Calculated properties

Task: estimate the HSE result for a (001)-cut slab of Au3Cu2 (thickness ≈ 13 Å, indexed as {111} in the underlying tetragonal cell).
Answer: calculated bandgap 0.00 eV

Task: estimate the MS-PBEl result for orthorhombic Sc2TaNbO8 in Immm.
Answer: formation enthalpy -3.05 eV/atom

Q: What does rVV10 give for neutral antisite Se on the Al sublattice (SeAl) in orthorhombic InAlSe3 in Cmc21 (30-atom cell, chemical potentials of the pure elements)?
A: The formation enthalpy is 3.25 eV.

Q: What does r²SCAN+rVV10 give for trigonal Ga11GeSe6S6 in P3 (distant dopant pair)?
A: The calculated maximum gap around the Fermi energy is 0.627 eV and the calculated E_LUMO − E_HOMO is 0.627 eV.

Q: What does GGA-PBEsol give for O substituting for N (O(N)) in rhombohedral VTi3C3N in R3m (1 of 4 replaced)?
A: The energy of substitution is -1.67 eV.

Q: What does EV93 give for monoclinic LaYO4 (010) in Cm (film 4.0 angstroms in thickness)?
A: The ionization potential is 3.97 eV.

Task: estimate the LDA result for AsSb3P2 in Cm (remark: doubtful: it includes the strain energy of another functional's geometry).
Answer: energy of mixing ΔE_mix (reference states: AsP5 and AsSb5, both in space group Cm) 31.75 meV/atom

Q: What does r²SCAN give for cubic palladium diphosphide (PdP2) in Pa-3?
A: The a is 5.737 angstrom.